Calculated properties

DFT-r2SCAN predicts that Au in place of Cu at a Σ5 symmetric tilt grain boundary in FCC Cu (boundary plane (210), tilt axis [001]) (uniaxial tensile strain along the GB normal at 0 K with fixed transverse dimensions, one gold atom per 0.14 nm² of GB, bicrystal of 30 sites, 3.6 Å wide at its narrowest, 12 Å between GBs) (remark: not checked against measurements; too small to tell from the scatter between runs) has a relative change in theoretical tensile strength from the clean GB of 0.5 %. DFT-r2SCAN predicts that Zr substituting for Ni at the Σ5 (210)[001] symmetric tilt grain boundary in CsCl-type NiAl (uniaxial tensile strain along the GB normal at 0 K with fixed transverse dimensions, one zirconium atom per 0.37 nm² of GB, bicrystal of 88 sites, 5.7 Å wide at its narrowest, 14 Å between GBs) (remark: not checked against measurements; the boundary with Zr gave way in part first, so it may depend much on the loading steps) has a relative change in theoretical tensile strength from the clean GB of -22.8 %.